Computed values

1. Cr$_4$TlGa (No. 129): r2SCAN+rVV10 (remark: doubtful: it includes the strain energy of another functional's geometry) E$_{form}$ 0.30 eV/atom
2. CaMgSc$_8$Cd$_2$Zn$_4$ (No. 10): N12 (remark: doubtful: it includes the strain energy of another functional's geometry) E$_{form}$ -0.11 eV/atom
3. Ni3Au2AgGa2 (Amm2): OFR2 (remark: doubtful: it includes the strain energy of another functional's geometry) E$_{form}$ -0.04 eV/atom
4. LiHf$_2$N$_3$ (No. 164): DFT-LDA E$_{form}$ -1.83 eV/atom